Calculated properties

[DFT (r2SCAN)] PrYbS3 (Cmcm), at 300 K: median phonon MFP for thermal transport = 20 nm, median group velocity of heat-carrying phonons = 2.1 km s⁻¹, median τ of heat-carrying phonons = 10 ps
[DFT (r2SCAN)] FLiN8Si4Sr4 (P4nc, no. 104), temp. 600 K: median phonon MFP for thermal transport = 29 nm, median group velocity of heat-carrying phonons = 3.8 km s⁻¹, median τ of heat-carrying phonons = 5.6 ps